Computed values

Crystal & Method & Remark & Result \\
\hline
gas-phase reaction Pt(PMe3)2 → Pt(PMe3) + PMe3 & ωB97M(2)//PBE0-D3(BJ) & not checked against measurements & bond dissociation enthalpy, ΔH_298 224.5 kJ/mol \\
gas-phase reaction PMe2(OtBu) → PMe2 + OtBu & PBE0-D3(BJ) & not checked against measurements & bond dissociation enthalpy, ΔH_298 337.5 kJ/mol; reaction entropy at 298 K and 1 bar 189 J/(mol K) \\
gas-phase reaction GeMe3(OSiMe3) → GeMe3 + OSiMe3 & ωB97M-V//PBE0-D3(BJ) & not checked against measurements & bond dissociation enthalpy, ΔH_298 462.7 kJ/mol; ΔG_r at 298 K and 1 bar 408 kJ/mol; ΔG_r at 500 K and 1 bar 369 kJ/mol; ΔG_r at 700 K and 1 bar 330 kJ/mol \\
the gas-phase reaction TaOCl3 → TaOCl2 + Cl & r2SCAN-D4//PBE0-D3(BJ) & - & bond dissociation enthalpy, ΔH_298 477.0 kJ/mol \\
gas-phase reaction TaO(NEt2)3 → TaO(NEt2)2 + NEt2 & PBE0-D3(BJ) & not checked against measurements & bond dissociation enthalpy, ΔH_298 370.0 kJ/mol; reaction entropy at 298 K and 1 bar 217 J/(mol K) \\
gas-phase reaction WOF4(NH3) → WOF4 + NH3 & CCSD(T)//PBE0-D3(BJ) & - & bond dissociation enthalpy, ΔH_298 107.5 kJ/mol \\
the gas-phase reaction As(iPr)3 → As(iPr)2 + iPr & ωB97M(2)//PBE0-D3(BJ) & - & bond dissociation enthalpy, ΔH_298 251.7 kJ/mol \\
gas-phase reaction W(vinyl)F5 → WF5 + vinyl & r2SCAN-D4//PBE0-D3(BJ) & not checked against measurements & bond dissociation enthalpy, ΔH_298 247.4 kJ/mol \\